DFT results

r²SCAN gives the (11-20) surface of C14 W2Ni3Si (remark: on (11−20), nearest to Ni, at a higher saddle than the lowest, with the bond at 1.42 Å) a r2SCAN TS energy for H2S dissociation relative to the gas-phase molecule and clean surface of -0.891 eV.